Calculated properties

HSE06 hybrid DFT run on hexagonal lanthanum sesquioxide, Zn on the La site, charge 0, spin 1/2, about Cs symmetry, nucleus: La with 7 O at 2.34 to 2.79 Å, 2.75 Å from the atom with the most spin, mean of 2 alike (remark: a lower, rearranged state exists; the isotropic part lacks core polarization) finished: smallest-magnitude principal value of the HFC tensor A(¹³⁹La) = -12.8 MHz, lanthanum-139 principal hyperfine constant A2 (second largest in magnitude) = -14.2 MHz, eigenvalue of the ¹³⁹La hyperfine interaction tensor with the largest absolute value = -16.7 MHz